DFT results

DFT (r2SCAN) run on La₆RhAl₂ in #189 finished: incompressibility = 36 GPa
r2SCAN+rVV10 run on C₈H₄O₄Sn in #5 finished: modulus of rigidity (G) = 8.4 GPa, Young's modulus E = 21.8 GPa, transverse contraction ratio = 0.29, mass density = 2.50 g/cm^3, inverse volume compressibility = 15.6 GPa, universal anisotropy index A^U = 2.2
DFT (r2SCAN) run on HfZnGe in P4/nmm finished: CIELAB lightness L* = 76, a* = 0.00, color parameter b* = -5, CIELAB chroma = 5
DFT (r2SCAN) run on LaIr₂Si₂ in #129 finished: modulus of rigidity (G) = 69.9 GPa, Young's modulus E = 185 GPa, transverse contraction ratio = 0.32, mass density = 10.9 g/cm^3, inverse volume compressibility = 176 GPa, universal anisotropy index A^U = 0.15
DFT (r2SCAN) run on PrCdGa in #189 finished: praseodymium 5d occupation number per atom = 2.3, normalized first moment of the occupied Pr 5d projected density of states about E_F = -1.96 eV, cadmium 4d occupation number per atom = 9.9, normalized first moment of the occupied Cd 4d projected density of states about E_F = -9.20 eV, gallium 4s occupation number per atom = 1.3, normalized first moment of the occupied Ga 4s projected density of states about E_F = -6.18 eV
DFT (r2SCAN) run on MgHf in #129 finished: interstitial electron count per f.u. = 0.09
hybrid DFT (HSE06) run on Cu₆MgS₆ in #166 finished: calculated energy band gap = 0.00 eV
DFT (r2SCAN) run on Y₆GeC₂Se₃ in #12 finished: unscreened Drude plasma energy = 1.56 eV, minimum principal-axis bare plasma energy ħω_p,min = 1.35 eV, lowest-energy plasmon = 16.16 eV, total solar absorptance of an opaque surface = 66 %, daylight transmittance of a 10 nm film = 46 %, spectral width of the indefinite-permittivity range = 0.00 eV
DFT (r2SCAN) run on HfPd8Ga2 in C2/m finished: CIELAB lightness L* = 78, a* = 0.00, color parameter b* = 1, CIELAB chroma = 1
r2SCAN+U run on Mg₆NiCoO₈ in #123 finished: conduction-band effective mass = 42.00 m_0
r2SCAN+U run on LuMnO₃ in #185 finished: effective density of states for holes at room temperature = 3.1e+20 cm⁻³, splitting between the top valence band and the next same-spin band = 0.00 eV, depth of the opposite-spin valence-band top below the VBM = 0.47 eV
r2SCAN+U run on MgTiO(BO₃) in #26 finished: conduction-band effective mass = 16.00 m_0